Simulation summary

AuAg2 (I4/mmm), neutral Ag vacancy, 27-atom cell, Au-rich by GGA-PBEsol -> defect formation energy 0.8 eV
monoclinic Nb3Ti5C4 (No. 8), V_C^{0} (site 3 of 3), 24-atom supercell, referenced to the pure elements by r2SCAN+rVV10 -> defect formation energy 2.9 eV
rhombohedral ordered Ga0.5Al0.5P0.125As0.875 (No. 146), V_As^{0} (site 1 of 3), 32-atom supercell, referenced to the pure elements by DFT-LDA (remark: doubtful: it includes the strain energy of another functional's geometry) -> defect formation energy 2.5 eV
cubic PtNb6Ge (No. 200), Nb_Ge^{0}, 32-atom supercell, referenced to the pure elements by SOGGA11 (remark: doubtful: it includes the strain energy of another functional's geometry) -> defect formation energy 0.7 eV
monoclinic ordered Si0.25Ge0.75C (No. 8), V_C^{0} (site 4 of 4), 32-atom supercell, referenced to the pure elements by r²SCAN -> defect formation energy 3.0 eV
rhombohedral WTi4C4N (No. 166), V_W^{0}, 40-atom supercell, referenced to the pure elements by SG4 (remark: doubtful: it includes the strain energy of another functional's geometry) -> defect formation energy 4.6 eV
monoclinic ordered Ge0.8Si0.2 (No. 12), Ge_Si^{0}, Si-rich limit, 30-atom supercell by PET-MAD-S 1.6 (machine-learned potential) -> defect formation energy 0.0 eV
orthorhombic ordered In0.25Al0.75As (No. 24), As_In^{0}, 32-atom supercell, referenced to the pure elements by GGA-PBEsol -> defect formation energy 1.6 eV
rhombohedral ordered Sn0.0625Ge0.0625Si0.875 (No. 160), V_Si^{0} (site 9 of 14), 48-atom supercell, referenced to the pure elements by r2SCAN+rVV10 (remark: doubtful) -> defect formation energy 3.8 eV
tetragonal Al2Ti (No. 139), Ti_Al^{0}, Ti-rich limit, 27-atom supercell by GGA-PBEsol -> defect formation energy -0.8 eV
trigonal TaTi2B6 (No. 162), Ta_Ti^{0}, 54-atom supercell, referenced to the pure elements by rMS-RPBEl (remark: doubtful: it includes the strain energy of another functional's geometry) -> defect formation energy 1.3 eV
hexagonal VS (No. 187), v_V^{0}, S-rich limit, 36-atom supercell by r²SCAN -> defect formation energy -1.2 eV
monoclinic Al3Ga4N7 (No. 8), V_Ga^{0} (site 4 of 4), 28-atom supercell, referenced to the pure elements by r²SCAN -> defect formation energy 7.4 eV
monoclinic ordered Zr1.5Ti1.5TaSi4 (No. 6), V_Zr^{0} (site 1 of 3), 32-atom supercell, referenced to the pure elements by r2SCAN+SOC (remark: doubtful: it includes the strain energy of another functional's geometry) -> defect formation energy 3.4 eV
tetragonal Ga4PdIr3Y2 (No. 115), Pd_Ir^{0} (4-fold site), 30-atom supercell, referenced to the pure elements by r²SCAN -> defect formation energy -0.1 eV
hexagonal PdPt3CaB (No. 191), V_B^{0}, 36-atom supercell, referenced to the pure elements by r2SCAN+SOC -> defect formation energy 1.0 eV
Ti2CF2 (P-3m1), neutral F interstitial, 35-atom cell, from the pure elements by PET-MAD-S 1.6 (machine-learned potential) (remark: doubtful: it includes the strain energy of another functional's geometry) -> defect formation energy -2.3 eV
tetragonal Ga3AgPt4Ca2 (No. 115), V_Ga^{0} (8-fold site), 30-atom supercell, referenced to the pure elements by r²SCAN -> defect formation energy 1.5 eV
La6TaO12 (R-3), neutral H interstitial, 38-atom cell, from the pure elements by GGA-PBEsol -> defect formation energy -2.1 eV
monoclinic TeSe2 (No. 5), V_Te^{0}, Te-rich limit, 24-atom supercell by HSE06+D3(BJ) (remark: doubtful: it includes the strain energy of another functional's geometry) -> defect formation energy 2.1 eV
orthorhombic Zn5Co2La (No. 71), Zn_i^{0}, 32-atom supercell, referenced to the pure elements by GGA-PBEsol -> defect formation energy 1.2 eV
monoclinic Hg2Cd4Se5Te (No. 8), V_Cd^{0} (site 4 of 4), 36-atom supercell, referenced to the pure elements by GGA-PBEsol (remark: doubtful) -> defect formation energy 2.7 eV
Pt2S3 (R-3m), neutral S vacancy (site 3 of 3), 40-atom cell, Pt-rich by HSE (remark: doubtful: it includes the strain energy of another functional's geometry) -> defect formation energy 0.4 eV
monoclinic TiNb4TaC3 (No. 8), V_Ta^{0}, 36-atom supercell, referenced to the pure elements by BEEF-vdW (remark: doubtful: it includes the strain energy of another functional's geometry) -> defect formation energy 5.0 eV
trigonal PtFe8Ti3 (No. 156), V_Ti^{0} (next to 12 Fe and 4 Ti), 36-atom supercell, referenced to the pure elements by PET-OMat-S (machine-learned potential) -> defect formation energy 3.5 eV
rhombohedral WNb2TaC3 (No. 160), V_Ta^{0}, 28-atom supercell, referenced to the pure elements by MS1 (remark: doubtful: it includes the strain energy of another functional's geometry) -> defect formation energy 4.0 eV
VWMoRu (F-43m), neutral Mo-on-W antisite, 32-atom cell, from the pure elements by GGA-PBEsol -> defect formation energy 0.1 eV
tetragonal NiCrBaAs2 (No. 119), Cr_As^{0}, 25-atom supercell, referenced to the pure elements by PET-OMat-S (machine-learned potential) -> defect formation energy 3.7 eV
orthorhombic Zr3MgN (No. 47), O_i^{0}, 30-atom supercell, referenced to the pure elements by DFT-LDA (remark: doubtful: it includes the strain energy of another functional's geometry) -> defect formation energy -5.3 eV
orthorhombic CoHfP (No. 62), Hf_Co^{0}, 24-atom supercell, referenced to the pure elements by GGA-PBEsol (remark: doubtful: it includes the strain energy of another functional's geometry) -> defect formation energy 2.8 eV
Sr2Ga2Ge (C2/m), neutral Ge vacancy, 30-atom cell, from the pure elements by HSE (remark: doubtful: it includes the strain energy of another functional's geometry) -> defect formation energy 2.2 eV
monoclinic MoMgF5 (No. 15), V_Mg^{0}, 28-atom supercell, referenced to the pure elements by r2SCAN-L (remark: not the ground state; doubtful: it includes the strain energy of another functional's geometry) -> defect formation energy 5.3 eV